Computed values

orthorhombic S3 Se4 Zn7 (Imm2) was studied in MACE-MPA-0 (machine-learned potential), where its elastic Debye temperature equals 292.6 K.
Within DFT-PBEsol, orthorhombic Au1 Ca6 Pt5 (Immm) is found to have an elastic Debye temperature of 223.2 K.
Within DFT-r2SCAN, cubic Al1 Co2 Si1 (Fm3̄m) is found to have an elastic Debye temperature of 645.0 K.
trigonal Fr1 H3 K2 (P3̄m1) was studied in DFT-PBEsol, where its elastic Debye temperature equals 189.0 K.
Within MACE-MPA-0 (machine-learned potential), rhombohedral Ba2 La4 O9 Sr1 (R3) is found to have an elastic Debye temperature of 281.1 K.
Li3AcAsP (C2/m) was studied in DFT-HSE06, where its elastic Debye temperature equals 349.9 K.
MgIn2S2Te2 (C2) was studied in PBE0-1/3, where its elastic Debye temperature equals 197.1 K.
Within DFT-HSE06, triclinic Br5 Cl1 K1 Mg1 Sb1 (P1) is found to have an elastic Debye temperature of 133.0 K.
monoclinic Al1 In1 O3 (C2/m) was studied in MACE-MPA-0 (machine-learned potential), where its elastic Debye temperature equals 512.0 K.
Within DFT-PBEsol, tetragonal Br3 Ca2 Cd1 Sb1 (P4/mmm) is found to have an elastic Debye temperature of 218.1 K.
orthorhombic As1 O8 P1 Sc2 (Amm2) was studied in DFT-r2SCAN, where its elastic Debye temperature equals 565.7 K.
tetragonal Al1 Au2 Ti2 Tl1 (P4̄m2) was studied in DFT-r2SCAN, where its elastic Debye temperature equals 268.6 K.
InAl3As4 (Pmm2) was studied in DFT-r2SCAN, where its elastic Debye temperature equals 353.2 K.
monoclinic Al1 As1 Ga2 S3 (Cm) was studied in DFT-PBEsol, where its elastic Debye temperature equals 306.1 K.
orthorhombic Co5 Mo3 (Cmmm) was studied in DFT-r2SCAN, where its elastic Debye temperature equals 508.4 K.
tetragonal Hf1 Pb2 Pt5 (I4/mmm) was studied in DFT-r2SCAN, where its elastic Debye temperature equals 177.9 K.
Ti2CuAlPt (Amm2) was studied in PET-OMat-S (machine-learned potential), where its elastic Debye temperature equals 275.1 K.
orthorhombic Ag2 K2 Te4 Zr1 (C222) was studied in DFT-PBEsol, where its elastic Debye temperature equals 140.7 K.
Within DFT-r2SCAN, monoclinic La1 Na2 S4 Sb1 (P2/m) is found to have an elastic Debye temperature of 304.4 K.
InGa3P3Sb (Pm) was studied in GAM, where its elastic Debye temperature equals 331.6 K.
orthorhombic Pt3 Sb2 Zn1 (Cmcm) was studied in DFT-PBEsol, where its elastic Debye temperature equals 220.0 K.
orthorhombic Au1 Ca1 Zn2 (Cmcm) was studied in DFT-PBEsol, where its elastic Debye temperature equals 216.1 K.
Within DFT-HSE06, orthorhombic Ca3 F8 Mg1 (Immm) is found to have an elastic Debye temperature of 419.2 K.
Within PET-OMat-S (machine-learned potential), tetragonal Pd12 V1 W2 (I4/m) is found to have an elastic Debye temperature of 325.7 K.